Calculated properties

According to r²SCAN+U, Co<sub>2</sub>Y<sub>5</sub>O<sub>12</sub> in P1 has a separation of the two highest valence bands in the VBM spin channel of 0.11 eV. According to DFT (r2SCAN), Ta<sub>2</sub>Ga<sub>2</sub>Cu<sub>3</sub>CaO<sub>12</sub> in Pn-3 has a separation of the two highest valence bands in the VBM spin channel of 0.00 eV. At the r²SCAN+U level, VMgLi<sub>2</sub>F<sub>6</sub> in R3 shows a separation of the two highest valence bands in the VBM spin channel of 0.00 eV. According to DFT (r2SCAN), Gd<sub>2</sub>LiCsO<sub>4</sub> in Cmcm has a separation of the two highest valence bands in the VBM spin channel of 0.00 eV.